Simulation summary

crystal, symmetry, case, method, average nearest-neighbor outward relaxation at the defect site [Å], largest atomic shift in the host crystal [Å]
Mn₂IrCo₂PtGa₂, P4̄m2, "neutral Ga antisite on the Mn site, 32-atom supercell", DFT (r2SCAN), -0.024, 0.039
TiNbWN3, P3m1, "neutral N vacancy (next to 3 Nb and 3 Ti), 24-atom cell", DFT (r2SCAN), 0.033, 0.044
Zr₈ZnN₄, P1̄, "neutral N vacancy, 26-atom supercell", DFT (r2SCAN), 0.067, 0.108
Nb6WAl, Pm-3, "neutral Al-on-W antisite, 32-atom cell", DFT (r2SCAN), 0.011, 0.011
WTi3O8, Pmm2, "neutral O vacancy (site 4 of 6), 24-atom cell", DFT (r2SCAN), -0.134, 0.313
NiAg2Al4, I4mm, "neutral Ni-on-Ag antisite (site 2 of 2), 35-atom cell", DFT (r2SCAN), -0.072, 0.102
ordered Hf₀.₂₅Zr₀.₇₅SSe, P3m1, "neutral Se vacancy (next to 1 Hf and 2 Zr), 36-atom supercell", r2SCAN+D3(BJ), 0.351, 0.356
LaAuZnAs₂, P3m1, "neutral Zn vacancy, 45-atom supercell", DFT (r2SCAN), 0.069, 0.120